Computed values

[HSE12] Mo5Nb6Rh(001) surface in Immm, thickness t = 6.8 Å: work function = 4.8 eV
[r²SCAN+SOC] Mo2PtTi3(110) surface in P4/mmm, thickness t = 8.9 Å: work function = 4.4 eV
[DFT-LDA] HfZr2S3Se3, neutral S vacancy (next to 1 Hf and 2 Zr) in a sheet, 27-atom cell (remark: doubtful): work function = 5.3 eV
[r²SCAN+D3(BJ)] BiCa(110) surface in P4/mmm, thickness t = 7.9 Å: work function = 3.2 eV
[DFT (PBEsol)] Al6Sc2Y(10-10) surface in P6/mmm, thickness t = 13.4 Å: work function = 4.4 eV
[rVV10] TiSe2 in R-3m, sheet, 1 layer (remark: doubtful): work function = 5.4 eV
[DFT-LDA] CoLaSi3(100) surface in I4mm, thickness t = 8.3 Å: work function = 4.1 eV
[DFT (PBEsol)] MnMoNbTa(110) surface in F-43m, thickness t = 11.0 Å: work function = 4.6 eV